Calculated properties

Formula, Space group, System, Theory, Remark, Result
MoGeO₂ (11-20), R-3m, 8.4 Å thick layer, HSE06 hybrid DFT, -, electronic density of states near the Fermi level (within about 0.2 eV) 0.163 states/eV per atom
Pd2Si, P31m, "Mn substituting for Pd (11-fold site), 1 in 18", HSE06 hybrid DFT, -, electronic density of states near the Fermi level (within about 0.4 eV) 0.145 states/eV per atom; electron spin polarization in an energy window around E_F -16.90 %; net spin magnetic moment per cell 4.547 μB; maximum local spin moment 4.399 μB
Sn₂Cu₉Mg, R-3m, -, vdW-DF3-opt1, -, ΔE_f 0.00 eV/atom
CuSiAsS, R3m, "(11-20) surface, 3.8 Å film", r²SCAN+SOC, -, E_vac − E_VBM 5.49 eV
PtIr₃, C2/m, "Ni_Pt defect, on 1 of 9 sublattice sites", r2SCAN meta-GGA, -, "cell parameter a 4.730 angstrom; lattice parameter b 2.731 angstrom; unit-cell parameter c 9.028 angstrom; doped-site bond distance d_avg, averaged over the 12 nearest neighbours 2.714 angstrom; ΔV_atom/V_atom -0.804 %"
ordered Sn₀.₂₅Ge₀.₆₂₅Si₀.₁₂₅, Cm, "neutral Si_Sn defect (next to 1 Ge, 2 Si and 1 Sn), 32-atom cell, μ_i = μ_i(pure element)", r2SCAN meta-GGA, -, defect formation enthalpy ΔH_f -0.14 eV
Ni3Sn-type Pt₃U (0001), -, 5.0 Å thick layer, HSE06 hybrid DFT, doubtful: it includes the strain energy of another functional's geometry, surface formation energy 1.19 J/m²
rock salt MgSe, Fm-3m, "Ni_Mg defect, on 1 of 27 sublattice sites", DFT (PBEsol), -, substitution energy E_sub 3.10 eV
ordered W₀.₅Mo₀.₅S₁.₅Se₀.₅, Pmc2₁, "Sb_S defect (site 3 of 3), on 1 of 12 sublattice sites", HSE06+D3(BJ), -, theoretical largest energy gap near the Fermi level 0.923 eV; theoretical E_LUMO − E_HOMO 0.115 eV; net spin magnetic moment per cell 1 μB; maximum local spin moment 0.154 μB
Cs5Nb2S4Br9, Immm, "neutral Nb vacancy, 40-atom cell", vdW-DF2, doubtful, theoretical largest energy gap near the Fermi level 0.672 eV
ordered In₀.₇₅Ga₀.₂₅P₀.₅As₀.₅, Fmm2, "neutral Gaᵢ defect, 32-atom cell, μ_i = μ_i(pure element)", BEEF-vdW, doubtful: it includes the strain energy of another functional's geometry, defect formation enthalpy ΔH_f 2.74 eV
AlCuMg₁₄, P-6m2, -, MS0, -, electronic density of states near the Fermi level (within about 0.4 eV) 0.310 states/eV per atom
Ba2MgF6, P-3m1, "(10-10) surface, 19.9 Å film", HSE06 hybrid DFT, -, E_vac − E_VBM 7.25 eV
ordered Ga₀.₅Al₀.₅P₀.₇₅As₀.₂₅ (11-20), P3m1, 9.7 Å thick layer, r²SCAN+D4, -, surface formation energy 0.94 J/m²
Al₆CuTi, P4/mmm, "Mg_Ti defect, on 1 of 4 sublattice sites", r2SCAN meta-GGA, -, "cell parameter a 3.921 angstrom; unit-cell parameter c 8.012 angstrom; doped-site bond distance d_avg, averaged over the 12 nearest neighbours 2.850 angstrom; ΔV_atom/V_atom 1.804 %"
LiNbO3-type SnZnO₃, -, "Pd_Zn defect, on 1 of 8 sublattice sites", r2SCAN meta-GGA, -, net spin magnetic moment per cell 2 μB; maximum local spin moment 1.323 μB
ordered Zr₀.₅Ti₀.₅N (10-10), P-3m1, 6.3 Å thick layer, r2SCAN meta-GGA, -, surface formation energy 2.68 J/m²
InCsBr₂ (001), C2/c, 16.7 Å thick layer, optB86b-vdW, -, E_vac − E_VBM 4.56 eV
RhIrTi₄, P4/mmm, "neutral Rh_Ir defect, 24-atom supercell", DFT (PBEsol), -, electronic density of states near the Fermi level (within about 0.4 eV) 0.602 states/eV per atom
Zr₂O (001), P4₂/mnm, 4.9 Å thick layer, HSE06 hybrid DFT, -, theoretical bandgap energy 0.00 eV
ordered Mg₀.₂Cd₀.₈S₀.₆Se₀.₄, Cm, "Hg_Cd defect (site 4 of 4), on 1 of 16 sublattice sites", r2SCAN meta-GGA, -, substitution energy E_sub 1.17 eV
InGeI₃, Cmcm, "neutral V_I defect (site 2 of 2), 30-atom supercell", TASK, doubtful, net spin magnetic moment per cell 1 μB
RhSrF₆, R-3m, -, HSE06 hybrid DFT, -, magnetization M 0.12 μB per atom
ordered In₀.₈₇₅Ga₀.₁₂₅Se₀.₈₇₅S₀.₁₂₅, Pm, "neutral V_In defect (site 6 of 7), 32-atom supercell", HSE06+D3(BJ), -, theoretical largest energy gap near the Fermi level 1.287 eV; theoretical E_LUMO − E_HOMO 0.000 eV